Computed values

At the HSE06 level, KSnBr3 (space group Pnma) shows a calculated least direct gap of 1.85 eV, a calculated band gap with spin-orbit coupling of 1.65 eV, a density of 3.66 g/cm³ and an energy above competing phases of -2 meV/atom.

According to HSE06+D3, triclinic As23Br23S24Te2 (space group P1) has a volume of 24 Å³/atom.